DFT results

The (10-10) surface of In3Sb2 in P-3m1 (17.0 Å film) was studied in DFT-HSE06, where its density of states within about 0.2 eV of the Fermi energy equals 0.181 states/eV per atom.